Simulation summary

compound  space group  system  theory  remark  total magnetic moment per atom [Bohr magnetons per atom]  observed
MgCoHf2  F-43m  -  DFT (LDA)  -  0.00  -
MnV2S4Se2  P3m1  -  rMS-RPBEl  -  0.45  -
Mn3Si  Pm-3m  -  DFT (PBEsol)  -  1.20  -
CsUAuS3  Cmcm  -  DFT (r2SCAN)  doubtful: the cell isn't fully relaxed  0.33  -
RuCo3GeSi3  R3  -  DFT (PBEsol)  -  0.11  -
Fe3W2Si  P63/mmc  magnetic configuration: parallel  WC  -  0.71  -
VZrPbSrO6  F-43m  -  DFT (PBEsol)  -  0.10  -
CoLaO3  P4/mbm  -  r²SCAN+rVV10  doubtful: the run may have ended in a false, metastable or unconverged electronic or spin state  0.28  CoLaO3 (phase not stated): saturation moment per atom = 0.12 μB (10 K, tensile-strained epitaxial film on LSAT(110), magnetization curve)
Cu5Pt4Co3  P3m1  -0.75% [11-20] uniaxial strain  HISS  -  0.42  -
Cs4IrS4  C2/m  +1.5% uniaxial strain along [100]  DFT (PBEsol)  not the ground state  0.33  -
paramontroseite VO2  Pnma  -1% uniaxial strain along [001]  BEEF-vdW  -  0.33  -
V2Ba3O6  I4/mmm  -  OFR2  -  0.30  -
Nb3TiS4Se4  P3m1  -  r²SCAN+D3(BJ)  doubtful: two programs disagree under rVV10  0.21  -
SnNi2Co2Ge  Pmc21  -  DFT (PBEsol)  -  0.13  -
BiFeO3  Pm-3m  -  PBEsol+SOC  not the ground state  0.00  BiFeO3 (perovskite): saturation moment per atom = 0.01 μB (in a saturating field, 5 K, weak ferromagnetism of canted antiferromagnet, epitaxial film, SQUID magnetometry)
MnCuO2  P-1  +0.5% [100] uniaxial strain  DFT (PBEsol)  -  0.00  -